First-principles data

tetragonal Be2 Pd3 (#139) | DFT-PBEsol | phonon-limited resistivity at 300 K: 4 μΩ cm
tetragonal Ag2 As2 Sr1 (#139) | DFT-PBEsol | phonon-limited resistivity at 300 K: 77 μΩ cm
cubic Al4 Pa1 Th1 (#216) | DFT-PBEsol | phonon-limited resistivity at 300 K: 43 μΩ cm
orthorhombic H1 Si1 Y1 (#63) | DFT-PBEsol | phonon-limited resistivity at 300 K: 16 μΩ cm
Nb2CN (P-6m2) | DFT-PBEsol | phonon-limited resistivity at 300 K: 19 μΩ cm
ZrCuSi (P4/nmm) | DFT-PBEsol | phonon-limited resistivity at 300 K: 12 μΩ cm
B2 rhodium aluminide (#221) | DFT-r2SCAN | phonon-limited resistivity at 300 K: 4 μΩ cm
cubic Ga3 Yb1 (#221) | DFT-r2SCAN | phonon-limited resistivity at 300 K: 13 μΩ cm
orthorhombic Al3 Hf2 (#43) | DFT-r2SCAN | phonon-limited resistivity at 300 K: 32 μΩ cm
Th2PbBiPo2 (P-4m2) | DFT-r2SCAN | phonon-limited resistivity at 300 K: 18 μΩ cm
tetragonal Ag4 Ba1 Ge2 Mg2 (#123) | DFT-r2SCAN | phonon-limited resistivity at 300 K: 17 μΩ cm
YNi2Al3 (P6/mmm) | DFT-PBEsol | phonon-limited resistivity at 300 K: 19 μΩ cm
tetragonal Al5 Pd1 (#140) | DFT-r2SCAN | phonon-limited resistivity at 300 K: 16 μΩ cm
hexagonal Ni2 Sb1 Te1 (#187) | DFT-PBEsol | phonon-limited resistivity at 300 K: 14 μΩ cm
trigonal As2 C2 Ti1 V3 (#156) | DFT-PBEsol | phonon-limited resistivity at 300 K: 24 μΩ cm
tetragonal Ga1 Pa2 Sb3 (#115) | DFT-PBEsol | phonon-limited resistivity at 300 K: 39 μΩ cm
Sr3RuRh5P6 (C2) | DFT-PBEsol | phonon-limited resistivity at 300 K: 226 μΩ cm
AuCd3 (Pm-3m) | DFT-r2SCAN | phonon-limited resistivity at 300 K: 7 μΩ cm
orthorhombic H2 Li2 Pd1 Pt1 (#65) | DFT-r2SCAN | phonon-limited resistivity at 300 K: 4 μΩ cm
Sc2B3H (R-3m) | DFT-r2SCAN | phonon-limited resistivity at 300 K: 14 μΩ cm
tetragonal Cu1 Li2 Si2 (#141) | DFT-r2SCAN | phonon-limited resistivity at 300 K: 12 μΩ cm
tetragonal Cs1 Cu4 S2 Se1 (#123) | DFT-PBEsol | phonon-limited resistivity at 300 K: 67 μΩ cm
tetragonal Ba1 Pt1 Sn3 (#107) | DFT-PBEsol | phonon-limited resistivity at 300 K: 21 μΩ cm
NaLiNi2Ge2 (P4mm) | DFT-PBEsol | phonon-limited resistivity at 300 K: 41 μΩ cm
cubic Ca1 Lu1 Pd2 (#225) | DFT-r2SCAN | phonon-limited resistivity at 300 K: 7 μΩ cm
PtCdIn (F-43m) | DFT-PBEsol | phonon-limited resistivity at 300 K: 5 μΩ cm
orthorhombic H2 Li2 Pt1 (#71) | DFT-r2SCAN | phonon-limited resistivity at 300 K: 5 μΩ cm
Ca2RhH4 (I4/mmm) | DFT-r2SCAN | phonon-limited resistivity at 300 K: 27 μΩ cm
hexagonal Al5 Rh1 Th3 (#189) | DFT-r2SCAN | phonon-limited resistivity at 300 K: 39 μΩ cm
tetragonal Cs1 P2 Ru2 (#139) | DFT-r2SCAN | phonon-limited resistivity at 300 K: 23 μΩ cm
Li4PdPt3H4 (P4/mmm) | DFT-r2SCAN | phonon-limited resistivity at 300 K: 3 μΩ cm
orthorhombic La1 Sn2 (#65) | DFT-r2SCAN | phonon-limited resistivity at 300 K: 38 μΩ cm